Computed values

ZrNbSiGe (space group Pmmm), -0.5% isotropic strain within the (100) plane
functional: optB88-vdW
theoretical bandgap energy: 0.00 eV

In<sub>2</sub>Sb<sub>7</sub> (space group P-31m)
functional: vdW-DF2
cell volume per atom: 38.5 Å³ per atom

Sr3PtAl2InSb2 (space group Amm2)
functional: DFT (r2SCAN)
cell volume per atom: 27.0 Å³ per atom

Mg<sub>2</sub>Ge<sub>5</sub>ZnO<sub>8</sub> (space group P4mm)
functional: rev-vdW-DF2
median optical transition energy: 5.045 eV

Ba2ZrGeO6 (space group P4/mmm)
functional: hybrid DFT (HSE06)
absorption edge at α = 10 μm⁻¹: 5.782 eV
optical reflectivity at a wavelength of 589 nm: 11.59 %
optical constant n at 589 nm: 2.032
optical constant k at λ = 589 nm: 0.000
optical constant n at 193 nm: 2.675
optical constant k at λ = 193 nm: 0.510

VMoBr<sub>6</sub> (space group R-3)
functional: MVS
magnetic moment per atom: 0.62 μ_B/atom

MgZnHg<sub>4</sub>Te<sub>6</sub> (space group Cm)
functional: hybrid DFT (HSE06)
theoretical bandgap energy: 0.74 eV

TiZr<sub>8</sub> (space group P6/mmm)
functional: r2SCAN+SOC
average DOS within approximately ±0.2 eV of the Fermi level: 0.918 states/eV per atom